Compound & Space group & Functional & Remark & Result \\
\hline
KNbSe3 & Amm2 & PBEsol & - & formation energy -0.79 eV/atom \\
Cs$_{2}$CdBr & Cmcm, No. 63 & PBEsol & doubtful: two programs disagree under PBEsol & mean atomic volume 49.8 Å³/atom \\